Ge(TeO3)2 (P21/c, monoclinic) by Boltzmann equation in r²SCAN -> share of the lattice thermal conductivity that is tunnelling between modes at 300 K by the Boltzmann equation in r2SCAN 2.74 %, ratio of the best direction's lattice thermal conductivity to the worst's at 300 K by the Boltzmann equation in r2SCAN 2.48, lattice thermal conductivity in its worst direction at 300 K by the Boltzmann equation in r2SCAN 4.55 W/(m K), mean width of the phonons, as a share of their frequency, at 300 K by the Boltzmann equation in r2SCAN 1.31 %, mean lattice thermal conductivity in r2SCAN at 300 K 7.35 W/(m K)
Ag2PbS3 (P21/c, monoclinic) by r²SCAN -> magnetic moment 0.0 μB per atom
YZrSb (I4/mmm, tetragonal) by r²SCAN (remark: the magnetic order is undecided) -> magnetic moment 0.1 μB per atom
Fe2Be (I4/mcm, tetragonal), (103) slab by r²SCAN -> work function 4.1 eV
SrDy2O4 (Pnma, orthorhombic) by r²SCAN -> electronic permittivity 3.90, lowest optical vibration at Γ 58 cm⁻¹, highest vibration at Γ, with the longitudinal shift 625 cm⁻¹
CuTi2O2(PO4)2 (P21/c) by r²SCAN+U -> highest vibration at Γ, without the longitudinal shift 1160 cm⁻¹, share of the strongest infrared line in the strength of all 17 %, strength of the strongest infrared line 3501 km/mol per formula unit, strength per volume of all the infrared lines 114.41 km/mol per Å³
chalcopyrite NaPN2 by PBEsol, with HSE06's band energies -> momentum relaxation time of holes 6 fs, hole mobility along c, where the crystal is tetragonal, trigonal or hexagonal 6 cm²/(V s), hole mobility from full matrix elements, along the best axis 6 cm²/(V s), size of the Seebeck coefficient with 10¹⁸ holes per cm³, by that model 720 μV/K, holes' density-of-states mass on HSE06's bands 7.26 mₑ, electron mobility in the basal plane, where the crystal is tetragonal, trigonal or hexagonal 46 cm²/(V s)
Fe5Al4Si (P4/mmm) by r²SCAN -> magnetic moment 0.3 μB per atom
ordered Ag2Te0.5S2.5 (I4/m, tetragonal) by r²SCAN+rVV10 -> bulk modulus 80 GPa
RuBe4 (Cmcm) by PBEsol -> density 5.06 g/cm³, energy above competing phases 50 meV/atom, states at Fermi level 0.29 per eV per atom
ZnInAsTe (Pmn21, orthorhombic) by r²SCAN -> density 5.57 g/cm³, cohesive energy 2.72 eV/atom
L21 Cu2HfAl by r²SCAN -> formation energy -0.4 eV per atom
CuInSnSe4 (Imma, orthorhombic), (110) slab by r²SCAN -> surface energy 0.3 J/m²
podlesnoite (BaCa2(CO3)2F2) by HSE06 -> electronic permittivity 2.47, lowest optical vibration at Γ 66 cm⁻¹, highest vibration at Γ, with the longitudinal shift 1626 cm⁻¹
Zr5Pb3Sn (P63/mcm) by r²SCAN -> phonon-limited resistivity at 300 K 50 μΩ cm
BaMo2O4(PO4)2 (P21/c, monoclinic), element: Ba by r²SCAN, harmonic -> lowest optical phonon at Γ (negative if imaginary) by r2SCAN 55 cm⁻¹, highest phonon at Γ without the LO shift by r2SCAN 1133 cm⁻¹, lowest phonon among the waves that double the cell (negative if imaginary) by r2SCAN 41 cm⁻¹, most imaginary phonon (negative, or 0 if there is none) by r2SCAN 0 cm⁻¹, top of the phonon spectrum by r2SCAN 1145 cm⁻¹, mean phonon frequency by r2SCAN 462 cm⁻¹